Simulation summary

We ran r2SCAN on orthorhombic GaIn2Ag3Pd3Pt3 (Cmm2, #35) and found that its aggregate compressional wave velocity V_P is 3.993 km/s, its polycrystalline shear wave velocity is 1.826 km/s and its Debye temperature (elastic) is 241.6 K.
When trigonal InLiCs2F6 (P-3m1, #164) is calculated with DSH, the computed minimum direct band gap is 11.57 eV.
When tetragonal HfTeH2 (I4mm, #107) is calculated with PET-OMat-S (machine-learned potential), the volume per atom is 15.0 A^3/atom.
We ran HSE06 on tetragonal ScYO2S (P4mm, #99) and found that its computed minimum direct band gap is 4.497 eV.
When TiTaMo3 (Fmm2) is calculated with r2SCAN, the volume per atom is 16.1 A^3/atom.
We ran PBEsol on HSE06 bands + spin-orbit coupling on LiMgSb (P63mc) and found that its spherically averaged electron mobility μ_n (300 K) is 115.6 cm²/(V s), its electron mobility perpendicular to the c axis at 300 K is 103.0 cm²/(V s), its c-axis component of the electron mobility tensor at 300 K is 140.9 cm²/(V s), its μ_p at 300 K (isotropic average) is 135.0 cm²/(V s), its 300 K ab-plane hole mobility μ_h is 71.94 cm²/(V s) and its μ_h along c at 300 K is 261.0 cm²/(V s).
We ran SCAN on Na2CN2 (C2/m) and found that its computed minimum direct band gap is 3.525 eV.
We ran AM05 on SnV3CGe3 (P3m1) (on the lattice of SnSi3CGe3) and found that its magnetic moment is 0.28 μ_B/atom.
We ran SevenNet-0 (machine-learned potential) on cubic Cu5Sc (F-43m, #216) and found that its minimum optical phonon frequency ω_min at the Γ point (imaginary modes negative) is 67.60 cm⁻¹.
We ran PBEsol on LiBeAs (P63/mmc) and found that its ε(0) is 28.1.
We ran r2SCAN on tetragonal AlRhPt2 (P4/mmm, #123) and found that its length of lattice vector a is 3.831 Å, its c is 3.910 Å, its density ρ is 15.05 g/cc and its mean nearest-neighbour distance is 2.709 Å.
We ran r2SCAN on hexagonal AgLaAs (P63/mmc, #194) (remark: without LO-TO splitting) and found that its top zone-centre optical mode is 201 cm⁻¹.